First-principles data

* PdLa<sub>3</sub>O (space group Pnma, No. 62): r2SCAN meta-GGA theoretical E<sub>gap</sub> 0.00 eV